First-principles data

| formula | space group | system | theory | result |
|---|---|---|---|---|
| Nb4CP3 | P3m1 | neutral C vacancy (site 2 of 2), 48-atom cell | r2SCAN meta-GGA | N(E) within ~0.4 eV of E_F 0.505 states/eV per atom |
| Ir2PdNiSi4 | Pm | - | MACE-MPA-0 (machine-learned potential) | cell volume per atom 14 Å^3/atom |